We ran DFT (r2SCAN) on an H atom (neighbours Zn at 1.80 Å (which has 3 O), Ga at 1.84 Å (4 O), In at 2.13 Å (5 O); nearest O at 2.54 and 2.66 Å) at an O vacancy holding one H (charge +1; as H on metal; the missing O was bonded to 1 In, 1 Ga and 1 Zn; nearest metals Ga at 1.8 Å, Zn at 1.9 Å, In at 2.2 Å, Zn at 3.2 Å and Ga at 3.2 Å) in amorphous InGaZnO4 (cooled at 270 K/ps) (remark: such values missed their lab check, which had only other elements; a learned potential made the glass) and found that its quadrupole coupling C_Q of ²H is -0.037 MHz and its field-gradient asymmetry η is 0.58.